Computed values

Crystal & Symmetry & Case & Theory & Remark & Result \\
\hline
aqueous Si-O scission with OH⁻ as the etching species (Si(OH)2F-OSiH3 cluster for SiO2) & - & 1 further explicit water, etchant at 1 mol/L, associative path & ωB97M-V/SMD//B3LYP-D4 & this method missed its lab check; with so few waters the separated reactants lie too high, so the etchant seems too reactive & electronic energy ΔE of the prereaction complex referenced to the free reactants -102.1 kJ/mol; electronic energy of TS1 (Si–O bond formation and H transfer) relative to the separated reactants -57.3 kJ/mol; relative electronic energy of the adduct intermediate (separated reactants set to zero) -120.7 kJ/mol; electronic energy of TS2 (Si-O bond cleavage) relative to the separated reactants -80.1 kJ/mol; relative electronic energy of the product complex (separated reactants set to zero) -94.0 kJ/mol \\
gas-phase reaction SiCl3OCH(CH2N(CH3)2)(CH3) → CH3N(CH3)CH2C(CH3)O + SiHCl3 & - & - & transition-state theory on CCSD(T)//PBE0-D3(BJ) with Lindemann falloff & the same calculation in ωB97M-V missed its lab check on main-group rates & log10(k/s⁻¹) at 300 °C and 100 Pa N2 -11.1 \\
perovskite cell of 8 BaZrO3 units with 2 of its barium atoms replaced by calcium & - & one quasi-random cell, stress-free, space group Pmm2 & r2SCAN+rVV10 & not checked against measurements & effective coordination number of Ba 10.1; maximum Ba displacement from the ideal position 0.12 Å; average length of the bonds to zirconium 2.101 Å; shortest Zr bond length 2.062 Å; effective coordination number of Zr 6; maximum Zr displacement from the ideal position 0.07 Å \\
gaseous YOCl⁺ & - & doublet, cation of: chlorooxoyttrium & ωB97X-D3(BJ) & - & zero-point vibrational energy 0.073 eV \\
a-GeO2 & - & reaction Ge-O + H2O → Ge-OH + H-O of one molecule with one Ge-O bond, for one representative 1.75 Å Ge–O bond, attacked Ge coordinated by 4 O, leaving O by 2 Ge, Ge–O–Ge angle 132° & r2SCAN+rVV10 & not checked against measurements; a learned potential made the glass; other bonds change too & pre-reactive complex energy relative to the separated reactants (free molecule and empty glass) -0.66 eV \\
bare Al(111) & - & Cl atom (in ClMoO2; bonded to Mo) of the adsorbed product of the step MoO2Cl2 → MoO2Cl* + Cl*, coverage 0.91 per nm² & PBEsol ΔSCF on r2SCAN+rVV10 geometries & not checked against measurements; not fully relaxed in its magnetic state; the product may have lower forms & Cl 2p3/2 BE shift (after adding the work function of the surface without adsorbates, reference: Cl attached to Mo in MoO2Cl2 vapor) -4.30 eV \\
In-Ga-Zn oxide (amorphous, 10:1:1 metal atomic ratio) & - & O atom (bonded to 3 In at 2.12 to 2.20 Å), pristine structure from quench run 1 & r²SCAN & such values missed their lab check; a learned potential made the glass & electric quadrupole coupling constant C_Q of the O-17 nucleus -4.49 MHz; quadrupole asymmetry parameter η 0.84 \\
first transition state along the NH3-mediated Si–N hydrolysis pathway of an aqueous Si(NH2)2(OH)-NHSiH3 cluster representing Si3N4 & - & 3 further explicit waters, etchant at 1 mol/L, associative path; at this point: Si-O forms and H transfer & B3LYP-D4/C-PCM & - & Si-N bond distance (bond to the leaving group) 1.741 Å; imaginary-mode frequency ν_i (magnitude) 394 cm-1; interatomic distance r(Si-O) for the developing bond 2.043 Å; entering group–reaction centre–leaving group angle 84 degrees \\
reaction Ti(N(CH3)2)Cl* → TiCl* + N(CH3)2* on Al-terminated Al3Ti(110) & - & - & rev-vdW-DF2 & this method missed its lab check; the program warned about an electronic state & intrinsic activation energy of the surface step, from the adsorbed reactant 0.94 eV \\
Al(CH3)3(ads) → Al(CH3)2(ads) + CH3(ads) on Ni(111) & - & - & r2SCAN+rVV10//rev-vdW-DF2 & this method puts whole depositions too far uphill & energy change of the surface reaction, each species adsorbed on its own -0.38 eV \\
Ga_Al substitutional defect at the 180° DW on (10-10) in wz-AlN & - & IDB* zigzag wall, q = 0, 185 Å² of wall per defect & PBEsol on r2SCAN+rVV10 geometries & not checked against measurements & binding energy between defect and domain wall, E_b > 0 for attraction 0.001 eV; absolute difference in defect energy between the two domains 0.000 eV \\
Zr5CuSn3 & P63/mcm & r2SCAN structure & r2SCAN + Boltzmann transport with a constant relaxation time & this method missed its lab check on Hall coefficients for a constant mean free path; a component's sign depends on the scattering that is assumed; may not be converged; so anisotropic that a polycrystal's value can lie far from the mean & ordinary Hall coefficient R_0 at 295 K in a weak field parallel to a (negative for electron-like carriers) -1.17 ×10⁻¹⁰ m³/C; ordinary weak-field Hall coefficient at 295 K with the field along the c axis (negative for electron-like carriers) 2.97 ×10⁻¹⁰ m³/C; low-field ordinary Hall constant at 295 K, averaged over field directions (positive if hole-like) 0.211 ×10⁻¹⁰ m³/C \\
a-SiO2 & - & reaction Si-O + H2 → Si-H + H-O of one molecule with one Si-O bond, attack on the Si of an SiO4 unit at one 1.62 Å bond chosen for a low saddle point, leaving O shared by 2 Si with a bridging angle of 132° & r2SCAN on r2SCAN+rVV10 geometries & the same calculation in r2SCAN+rVV10 missed its lab check on reaction energies; a learned potential made the glass & overall reaction energy from the free gas molecule and guest-free glass to the product (negative if downhill) 0.58 eV \\
C adsorbed on free-standing single-layer 2H-MoTe2 & - & - & HSE06 & the same atoms are lower as another defect; such sites, shapes and spins missed their lab check & h_C above the outer atomic plane (q = +1) 0.02 Å; Bader charge on C (q = +1) -1.24 e; total spin moment, charge state 0 2 Bohr magnetons; distance from C to the nearest Mo atom, charge state q = 0 2.07 Å; Bader charge on C (q = 0) -1.25 e; distance from C to the nearest Mo atom, charge state q = -1 2.05 Å \\
rutile cell of 16 TiO2 formula units with 1 Ti replaced with Mg and 1 O atom removed & - & lowest-energy arrangement identified, zero stress, space group Cm (No. 8), axes of the ideal rutile cell with a ≤ b & PBEsol & the same calculation in PBEsol on the r2SCAN+rVV10 structure missed its lab check & electronic contribution to the permittivity along a 6.55; ion-clamped dielectric constant along b 6.55; clamped-ion dielectric constant in the c direction 7.79 \\
hexagonal La2O3 & No. 164 & Cu interstitial (Cu_i), growth conditions chosen to minimise the dopant's formation energy, Cu chemical potential 0 eV referenced to the element & r2SCAN with HSE06 band edges & a lower state may be missing; not checked against measurements & formation energy (charge +3, Fermi level at VBM) -2.41 eV; formation energy (charge +2, Fermi level at VBM) -1.29 eV; formation energy (charge +1, Fermi level at VBM) 0.10 eV; formation energy (charge 0, Fermi level at VBM) 4.24 eV; formation energy (charge -1, Fermi level at VBM) 8.10 eV; formation energy with the Fermi level at midgap 2.75 eV \\